cubic LiSn3 (Pm-3m) by r2SCAN+rVV10 => net moment 0.0 μB/atom
orthorhombic FeCoB2 (Pmc2_1) by r2SCAN (remark: the magnetic order is undecided) => largest atomic moment 1.76 μB, magnetisation 0.00 T, size of the spin polarisation at Fermi level 0.00 %, lead of parallel spins over the best other order -3 meV per magnetic atom
orthorhombic TlPb2Se3 (Immm) by r2SCAN+rVV10 => energy of formation -0.5 eV/atom
monoclinic CaCuSi2 (P2_1/m) by r2SCAN => surface energy of the lowest termination of the easiest face 0.89 J/m², work function of the lowest termination of the easiest face 2.86 eV